First-principles data

[ωB97X-D3(BJ)] gas-phase reaction SiCl(CH3)3 + Si(NH2)3 → Si(CH3)3 + SiCl(NH2)3, second reactant: a molecular model of a K centre, which is a threefold Si with an unpaired electron; surface modeled: silicon nitride: ΔS‡(298 K, 1 bar) relative to separated reactants on the doublet surface = -181.0 J/(mol K), ZPE contribution to ΔH‡ relative to the separated reactants on the doublet surface = 7.4 kJ/mol
[ωB97X-D3(BJ)] the gas-phase silylation Ti(N(CH3)2)4 + SiH4 → Ti(N(CH3)2)3(SiH3) + HN(CH3)2: entropy of activation at 298 K and 1 bar (singlet pathway, from separated reactants) = -149.3 J/(mol K), ΔZPE‡ (singlet, relative to separated reactants) = 11.6 kJ/mol
[ωB97X-D3(BJ)] the gas-phase reaction Mo(MeCp)(CO)(NO) + cyclo[NHSiH2NHSiH2] → MoH(cyclo[NSiH2NHSiH2])(MeCp)(CO)(NO), second reactant: a molecular model of a silazane ring of two Si; surface modeled: silicon nitride (remark: a structure keeps a stray imaginary mode): entropy of activation at 298 K and 1 bar (singlet pathway, from separated reactants) = -171.4 J/(mol K), ΔZPE‡ (singlet, relative to separated reactants) = -7.9 kJ/mol
[ωB97X-D3(BJ)] homogeneous gas reaction In(CH3)3 + Cl → In(CH2)(CH3)2 + HCl (abstraction by Cl): ΔS‡(298 K, 1 bar) relative to separated reactants on the doublet surface = -123.5 J/(mol K), ZPE contribution to ΔH‡ relative to the separated reactants on the doublet surface = -12.1 kJ/mol
[ωB97X-D3(BJ)] reaction of MoCl4 with CH3OH to form Mo(CH3O)Cl3 and HCl in the gas phase: ΔS‡(298 K, 1 bar) from separated reactants on the triplet surface = -146.4 J/(mol K), ZPE correction to ΔH‡ (triplet surface, relative to separated reactants) = -9.2 kJ/mol
[ωB97X-D3(BJ)] gas-phase reaction CoCp(CO) + Si(OH)2(OSiH3)2 → CoH(OSi(OH)(OSiH3)2)Cp(CO), second reactant: a molecular model of a geminal silanol; surface modeled: silica: ΔS‡(298 K, 1 bar) from separated reactants on the triplet surface = -197.4 J/(mol K), ZPE correction to ΔH‡ (triplet surface, relative to separated reactants) = -9.4 kJ/mol
[ωB97X-D3(BJ)] homogeneous gas-phase reaction of WO2Cl2 with SiH3N(CH3)2 producing WO2(N(CH3)2)Cl with release of SiH3Cl: entropy of activation at 298 K and 1 bar (singlet pathway, from separated reactants) = -198.2 J/(mol K), ΔZPE‡ (singlet, relative to separated reactants) = 6.8 kJ/mol
[ωB97X-D3(BJ)] homogeneous gas reaction in which CuCl and SiH2Cl2 swap ligands to yield CuH and SiHCl3: entropy of activation at 298 K and 1 bar (singlet pathway, from separated reactants) = -142.0 J/(mol K), ΔZPE‡ (singlet, relative to separated reactants) = -0.9 kJ/mol
[ωB97X-D3(BJ)] reaction of TaF5 with H2O2 to form Ta(OOH)F4 and HF in the gas phase: entropy of activation at 298 K and 1 bar (singlet pathway, from separated reactants) = -155.7 J/(mol K), ΔZPE‡ (singlet, relative to separated reactants) = -2.4 kJ/mol
[ωB97X-D3(BJ)] homogeneous gas reaction SiHCl3 + Cl → SiCl3 + HCl (abstraction by Cl): ΔS‡(298 K, 1 bar) relative to separated reactants on the doublet surface = -97.0 J/(mol K), ZPE contribution to ΔH‡ relative to the separated reactants on the doublet surface = -1.3 kJ/mol
[ωB97X-D3(BJ)] protolytic cleavage of a ligand from TiCl4 by HN(CH3)2 yielding Ti(N(CH3)2)Cl3 and HCl in the gas phase: entropy of activation at 298 K and 1 bar (singlet pathway, from separated reactants) = -152.1 J/(mol K), ΔZPE‡ (singlet, relative to separated reactants) = -12.4 kJ/mol
[ωB97X-D3(BJ)] gas-phase abstraction Ni(tmeda)Cl2 + CH3 → Ni(CH3N(CH3)CH2CHN(CH3)CH3)Cl2 + CH4, tmeda: tetramethylethylenediamine (remark: spin-contaminated): ΔS‡(298 K, 1 bar) relative to separated reactants on the doublet surface = -139.2 J/(mol K), ZPE contribution to ΔH‡ relative to the separated reactants on the doublet surface = -3.5 kJ/mol
[ωB97X-D3(BJ)] gas-phase reaction MoO2Br2 + SiH(OSiH3)3 → MoH(O)(OSi(OSiH3)3)Br2, second reactant: a molecular model of a hydride; surface modeled: silica: entropy of activation at 298 K and 1 bar (singlet pathway, from separated reactants) = -204.3 J/(mol K), ΔZPE‡ (singlet, relative to separated reactants) = 3.5 kJ/mol
[ωB97X-D3(BJ)] Co(CO)2(NO) + CH3OH → CoH(CH3O)(CO)2(NO) (gas phase, oxidative addition) (remark: spin-contaminated): entropy of activation at 298 K and 1 bar (singlet pathway, from separated reactants) = -163.8 J/(mol K), ΔZPE‡ (singlet, relative to separated reactants) = -8.1 kJ/mol
[ωB97X-D3(BJ)] gas-phase reaction Mo(cyclo[CH2CHCHCHCHCHCH])(CO)2 + SiH3OH → MoH(cyclo[CH2CHCHCHCHCHCH])(OSiH3)(CO)2, second reactant: a molecular model of a lone silanol, in its smallest model; surface modeled: silica: entropy of activation at 298 K and 1 bar (singlet pathway, from separated reactants) = -180.5 J/(mol K), ΔZPE‡ (singlet, relative to separated reactants) = -5.3 kJ/mol
[ωB97X-D3(BJ)] gas-phase formation of CH3Si(CH3)2SiH3 and SiH4 from SiH(CH3)3 and Si2H6 by silylation: entropy of activation at 298 K and 1 bar (singlet pathway, from separated reactants) = -168.1 J/(mol K), ΔZPE‡ (singlet, relative to separated reactants) = 8.2 kJ/mol
[ωB97X-D3(BJ)] the gas-phase protolysis SiH2Cl2 + CH3CH(CH3)OH → SiH2ClOCH(CH3)2 + HCl: entropy of activation at 298 K and 1 bar (singlet pathway, from separated reactants) = -180.8 J/(mol K), ΔZPE‡ (singlet, relative to separated reactants) = 0.0 kJ/mol
[ωB97X-D3(BJ)] the gas-phase ligand exchange Ta((CH3)3CN)(N(CH3)2)3 + Si2H6 → TaH((CH3)3CN)(N(CH3)2)2 + CH3N(CH3)SiH2SiH3: entropy of activation at 298 K and 1 bar (singlet pathway, from separated reactants) = -208.1 J/(mol K), ΔZPE‡ (singlet, relative to separated reactants) = 13.6 kJ/mol
[ωB97X-D3(BJ)] homogeneous gas reaction in which HfI4 and SiH2Cl2 swap ligands to yield HfClI3 and SiH2ClI: entropy of activation at 298 K and 1 bar (singlet pathway, from separated reactants) = -163.9 J/(mol K), ΔZPE‡ (singlet, relative to separated reactants) = 2.2 kJ/mol
[ωB97X-D3(BJ)] gas-phase formation of Sn(SiH3)Cl3 and SiH3Cl from SnCl4 and Si2H6 by silylation: entropy of activation at 298 K and 1 bar (singlet pathway, from separated reactants) = -158.8 J/(mol K), ΔZPE‡ (singlet, relative to separated reactants) = 7.0 kJ/mol
[ωB97X-D3(BJ)] reaction of BF3 with HCl to form BClF2 and HF in the gas phase: entropy of activation at 298 K and 1 bar (singlet pathway, from separated reactants) = -136.0 J/(mol K), ΔZPE‡ (singlet, relative to separated reactants) = 0.0 kJ/mol
[ωB97X-D3(BJ)] gas-phase reaction Ru(chd)(CO)2 + Si(OOH)(OSiH3)3 → RuH(OOSi(OSiH3)3)(chd)(CO)2, second reactant: a molecular model of a hydroperoxide; surface modeled: silica; chd: 1,3-cyclohexadiene: entropy of activation at 298 K and 1 bar (singlet pathway, from separated reactants) = -220.2 J/(mol K), ΔZPE‡ (singlet, relative to separated reactants) = -8.5 kJ/mol
[ωB97X-D3(BJ)] addition channel of the gas-phase OsO4 + H2O reaction leading to OsO3(OH)2: entropy of activation at 298 K and 1 bar (singlet pathway, from separated reactants) = -135.4 J/(mol K), ΔZPE‡ (singlet, relative to separated reactants) = 0.9 kJ/mol
[ωB97X-D3(BJ)] homogeneous gas reaction in which MoO2I2 and SiH(CH3)3 swap ligands to yield MoH(O)2I and SiI(CH3)3: entropy of activation at 298 K and 1 bar (singlet pathway, from separated reactants) = -172.4 J/(mol K), ΔZPE‡ (singlet, relative to separated reactants) = 2.5 kJ/mol
[ωB97X-D3(BJ)] the gas-phase protolysis Ir(EtCp)(cod) + HCOOH → Ir(HCOO)(cod) + EtCpH, EtCpH: 1-ethylcyclopentadiene, cod: 1,5-cyclooctadiene: entropy of activation at 298 K and 1 bar (singlet pathway, from separated reactants) = -180.5 J/(mol K), ΔZPE‡ (singlet, relative to separated reactants) = -10.5 kJ/mol
[ωB97X-D3(BJ)] the gas-phase oxidative addition RhCl(CO)2 + Si2H6 → Rh(SiH3)2Cl(CO)2: entropy of activation at 298 K and 1 bar (singlet pathway, from separated reactants) = -172.9 J/(mol K), ΔZPE‡ (singlet, relative to separated reactants) = 4.4 kJ/mol
[ωB97X-D3(BJ)] Pt(CH3)2(CO) + HCl → PtH(CH3)2Cl(CO) (gas phase, oxidative addition): entropy of activation at 298 K and 1 bar (singlet pathway, from separated reactants) = -145.4 J/(mol K), ΔZPE‡ (singlet, relative to separated reactants) = 4.2 kJ/mol
[ωB97X-D3(BJ)] gas-phase reaction Si(CH3)3(NHSi(CH3)3) + SiH(OSiH3)3 → SiH(CH3)3 + Si(CH3)3(NHSi(OSiH3)3), second reactant: a molecular model of a hydride; surface modeled: silica: entropy of activation at 298 K and 1 bar (singlet pathway, from separated reactants) = -241.5 J/(mol K), ΔZPE‡ (singlet, relative to separated reactants) = 11.0 kJ/mol
[ωB97X-D3(BJ)] reaction of TaCl5 with CH3OH to form Ta(CH3O)Cl4 and HCl in the gas phase: entropy of activation at 298 K and 1 bar (singlet pathway, from separated reactants) = -155.1 J/(mol K), ΔZPE‡ (singlet, relative to separated reactants) = -8.7 kJ/mol
[ωB97X-D3(BJ)] gas-phase abstraction reaction of GeCl4 with SiH3 to give GeCl3 and SiH3Cl: ΔS‡(298 K, 1 bar) relative to separated reactants on the doublet surface = -112.4 J/(mol K), ZPE contribution to ΔH‡ relative to the separated reactants on the doublet surface = 2.3 kJ/mol
[ωB97X-D3(BJ)] reaction of WCl5 with HCOOH to form W(HCOO)Cl4 and HCl in the gas phase: ΔS‡(298 K, 1 bar) relative to separated reactants on the doublet surface = -148.7 J/(mol K), ZPE contribution to ΔH‡ relative to the separated reactants on the doublet surface = -7.5 kJ/mol
[ωB97X-D3(BJ)] gas-phase abstraction reaction of ZrCl4 with SiH3 to give ZrCl3 and SiH3Cl: ΔS‡(298 K, 1 bar) relative to separated reactants on the doublet surface = -128.9 J/(mol K), ZPE contribution to ΔH‡ relative to the separated reactants on the doublet surface = 7.6 kJ/mol